Computed values

compound, system, method, remark, WF [eV]
IrCoCuAl, "slab model of the (110) surface, about 8 Å thick, with Ru for the outermost Al", hybrid DFT (HSE06), doubtful, 4.9